{"compound": "Cs2NaZnF6", "space_group": "Fm-3m", "system": "at 16 GPa", "method": "OFR2", "volume [Å³/atom]": 13.1}